First-principles data

[PBE] CsLuS₂O₈ [No. 12], +0.5% biaxial strain in the (100) plane: longest Cs bond length in the first coordination shell = 3.646 Å, strain perpendicular to the (100) plane = -0.265 %
[PBEsol] cesium tetrachloromercurate [No. 4], +0.8% biaxial strain in the (010) plane: longest Cs bond length in the first coordination shell = 4.334 Å, strain perpendicular to the (010) plane = -0.507 %
[r²SCAN] CsLuTi₂O₆ [No. 38], at 1.5 GPa: longest Cs bond length in the first coordination shell = 3.077 Å, volume change = -1.674 %
[PBE] CsPd₂F₅ [No. 74], +0.75% biaxial strain in the (001) plane: longest Cs bond length in the first coordination shell = 3.331 Å, strain perpendicular to the (001) plane = -0.736 %
[PBE] CsPbSnI₅ [No. 69]: longest Cs bond length in the first coordination shell = 4.253 Å
[PBE] Cs₂SnBr₂I₄ [No. 44], +1.6% uniaxial strain along [001]: longest Cs bond length in the first coordination shell = 4.271 Å, avg. transverse strain ε_T = -0.449 %
[PBEsol] CsAuBr2Cl [Cm], +2% biaxial strain in the (100) plane: longest Cs bond length in the first coordination shell = 3.998 Å, strain perpendicular to the (100) plane = -1.865 %
[PBE] CsLaZr₂O₆ [No. 38], -1% uniaxial strain along [010]: longest Cs bond length in the first coordination shell = 3.705 Å, avg. transverse strain ε_T = 0.242 %
[r²SCAN] CsCu2Br3 [Cmcm], +1% uniaxial strain along [010]: longest Cs bond length in the first coordination shell = 3.845 Å, avg. transverse strain ε_T = -0.239 %
[PBEsol] CsRb5Au2Ge8 [Pmm2], -1.6% biaxial strain in the (001) plane: longest Cs bond length in the first coordination shell = 3.953 Å, strain perpendicular to the (001) plane = 0.407 %
[PBEsol] Cs2LiVS4 [Fddd]: longest Cs bond length in the first coordination shell = 3.821 Å
[LDA] Cs₂PbZnBr₆ [No. 25], at 1 GPa: longest Cs bond length in the first coordination shell = 4.119 Å, volume change = -3.435 %